Calculated properties

Y₆RhIn₂ (P6̄2m, #189), neutral Xeᵢ defect, 27-atom supercell, referenced to the pure elements by r2SCAN+SOC (remark: doubtful: it includes the strain energy of another functional's geometry) => ΔEf 4.21 eV
Rh3Sn7 (Im-3m), neutral Sn vacancy (7-fold site), 40-atom cell, Sn-rich by r²SCAN (remark: doubtful) => ΔEf 0.39 eV
Ni₃Si₄ (P1̄, #2), neutral V_Ni defect (8-fold site), 35-atom supercell, Ni-rich conditions by GGA-PBEsol => ΔEf 2.34 eV
HfMo₂CrN₄ (Pm, #6), neutral V_Hf defect (site 2 of 2), 32-atom supercell, referenced to the pure elements by GGA-PBEsol => ΔEf 2.52 eV
Mg₃Cd₂HgTe₆ (Cm, #8), neutral Mg_Cd defect (site 2 of 2), 36-atom supercell, referenced to the pure elements by PET-OMAD-S+D3(BJ) (machine-learned potential) => ΔEf -0.96 eV
ordered Zr₁.₂₅Ti₀.₇₅N (Pmm2, #25), neutral Ti_Zr defect (site 3 of 4), 36-atom supercell, referenced to the pure elements by HSE (remark: doubtful: it includes the strain energy of another functional's geometry) => ΔEf 0.00 eV
In7GaP4As4 (Pmm2), neutral O interstitial, 32-atom cell, from the pure elements by rMS-RPBEl (remark: doubtful: it includes the strain energy of another functional's geometry) => ΔEf -1.06 eV
RbNiInCl₆ (P312, #149), neutral Rbᵢ defect, 27-atom supercell, referenced to the pure elements by MACE-MPA-0 (machine-learned potential) => ΔEf -1.97 eV
Ti₂Cu₃Al (P6₃/mmc, #194), neutral V_Ti defect, 36-atom supercell, referenced to the pure elements by r²SCAN => ΔEf 2.73 eV
Ti₂TaNbC₃ (R3m, #160), neutral V_Ta defect, 28-atom supercell, referenced to the pure elements by PET-MAD-S 1.6 (machine-learned potential) => ΔEf 6.47 eV
NiAl₆ (R3̄, #148), neutral Ni_Al defect, 63-atom supercell, Ni-rich conditions by HSE (remark: doubtful: it includes the strain energy of another functional's geometry) => ΔEf -1.21 eV
CdHg3Zn3Te7 (R3m), neutral Hg-on-Zn antisite (site 1 of 3), 42-atom cell, from the pure elements by HSE => ΔEf 0.59 eV